Computed values

* iron rhodium, film, in (110) orientation,, approximately 11 Å thick, with In on the outermost Fe sites: GGA-PBE mean distance to the nearest neighbour 2.575 Å, height between the outermost atoms 9.571 Å, distance from a replaced site to the nearest atom of the rest of the film 2.685 Å
* orthorhombic chromium monoboride (001) surface, 5.8 Å slab: GGA-PBEsol (remark: doubtful) mean distance to the nearest neighbour 1.922 Å, distance between the film's outermost nuclei 4.348 Å, shortest distance between two atoms 1.750 Å
* ScSrSi4 (100) surface (#119), 6.3 Å slab: r²SCAN mean distance to the nearest neighbour 2.529 Å, distance between the film's outermost nuclei 4.460 Å, shortest distance between two atoms 2.246 Å
* tin(IV) oxide (0001) surface (#154), 6.3 Å slab: GGA-PBEsol mean distance to the nearest neighbour 1.974 Å, distance between the film's outermost nuclei 3.143 Å, shortest distance between two atoms 1.924 Å
* Bi2Sn6AuPd (001) surface (#3), 11.7 Å slab: GGA-PBEsol mean distance to the nearest neighbour 2.795 Å, distance between the film's outermost nuclei 8.825 Å, shortest distance between two atoms 2.709 Å
* Al3PtIr (11-20) surface (#156), 6.3 Å slab: GGA-PBE mean distance to the nearest neighbour 2.504 Å, distance between the film's outermost nuclei 4.228 Å, shortest distance between two atoms 2.458 Å
* Ga2NP (P3m1), (11-20) surface, 3.5 Å film: GGA-PBEsol mean distance to the nearest neighbour 1.940 Å, distance between the film's outermost nuclei 2.731 Å, shortest distance between two atoms 1.824 Å
* CuBiSeO (100) surface (#129), 5.9 Å slab: GGA-PBE mean distance to the nearest neighbour 2.315 Å, distance between the film's outermost nuclei 4.518 Å, shortest distance between two atoms 2.185 Å